Computed values

| compound | symmetry | system | functional | remark | defect formation energy [eV] |
|---|---|---|---|---|---|
| Sn3GeO8 | P2/m | neutral Ge-on-Sn antisite (site 1 of 2), 24-atom cell, from the pure elements | SevenNet-0 (machine-learned potential) | - | 0.4 |
| Al10MoNb | P312 | neutral Al vacancy (V_Al) (site 3 of 5), relative to the pure elements, supercell of 36 atoms | PET-MAD-S 1.6 (machine-learned potential) | - | 1.9 |
| AlIn2AsSb2 | P3m1 | neutral In vacancy (V_In) (next to 1 As and 3 Sb), biaxial ε∥ = +2%, (0001) plane in the ordered lattice's basis, cell size 24 atoms, μi at pure-element values | DFT-LDA | doubtful: it includes the strain energy of another functional's geometry | 2.7 |
| InAlO3 | R32 | neutral In vacancy (V_In), relative to the pure elements, supercell of 40 atoms | r2SCAN meta-GGA | doubtful: it includes the strain energy of another functional's geometry | 7.8 |
| SnHf2SiO8 | I-4m2 | neutral Hf vacancy (V_Hf) (8-fold site), relative to the pure elements, supercell of 24 atoms | r2SCAN+rVV10 | - | 19.4 |
| Y3Si2I | P-3m1 | neutral H interstitial, 24-atom cell, from the pure elements | PET-OMat-S (machine-learned potential) | - | -0.2 |
| ordered CdS0.2Te0.8 | Cm | neutral Cd vacancy (V_Cd) (site 2 of 5), relative to the pure elements, supercell of 30 atoms | MACE-MPA-0 (machine-learned potential) | - | 1.7 |
| SRO (SrRuO3) | Cmcm | neutral Ru vacancy (V_Ru), relative to the pure elements, supercell of 30 atoms | DFT (PBE) | - | 2.2 |
| WNb | Cmmm | neutral O interstitial (O_i), 32-atom host supercell, W-rich regime | r2SCAN meta-GGA | doubtful: it includes the strain energy of another functional's geometry | -2.0 |
| wurtzite CdO | P63mc | neutral Cu interstitial, 36-atom cell, O-rich | MACE-MPA-0+D3(BJ) (machine-learned potential) | - | 1.1 |
| WTiSi4 | F222 | neutral Ti vacancy (V_Ti), relative to the pure elements, supercell of 36 atoms | DFT (PBEsol) | - | 3.2 |
| GaAl3O6 | R3 | neutral Ga vacancy, 40-atom cell, from the pure elements | revPBE | doubtful: it includes the strain energy of another functional's geometry | 8.2 |